Hf2TiS6, 2D slab | HISS | ionization energy: 7.3 eV
LiInW2O8 (space group C2/c), Cu substituting for Li, 1 in 4 | DFT-HSE06 | theoretical widest DOS gap near the Fermi level EF: 1.990 eV | theoretical HOMO-LUMO energy gap ΔEHL: 1.990 eV
Ca2Pd2Cu (space group Immm) | mBEEF | theoretical band gap: 0.0 eV
YSi3 (space group I4/mmm), Ti substituting for Y (17-fold site), 1 in 8 | DFT-PBEsol | energy of substitution: 1.5 eV